Crystal & Space group & System & Method & net spin moment change of the simulation cell after inserting one sulfur atom [μ_B] \\
\hline
UZrC2 (uranium zirconium carbide) & R-3m & S(i) defect & r2SCAN meta-GGA & 0.98 \\
GeHf3N & Cmcm & S(i) defect & r2SCAN meta-GGA & 0.00 \\